formula & system & functional & remark & result \\
\hline
4H-silicon carbide & nearest-neighbor Mg$_{\mathrm{Si}}$–O$_{\mathrm{i}}$ pair, 4H host, defect with charge +1 and Cs point-group symmetry & r2SCAN meta-GGA & - & bond length O-C (at the defect) 1.329 Å; net spin moment 1 μB \\
bare Mo(110) & O atom (bonded to C, and to 3 Mo of the surface) of intact adsorbed Ru(acac)3, coverage 0.65 per nm² & r2SCAN+rVV10 & partly dissociated, with a bond stretched by over 18%; at best metastable, as a reacted form is lower & bond length O-C 1.40 Å; shortest bond length O-Mo (to the surface) 2.09 Å; longest bond length O-Mo (to the surface) 2.23 Å; height above the adsorbate-free surface's top heavy atom 1.4 Å \\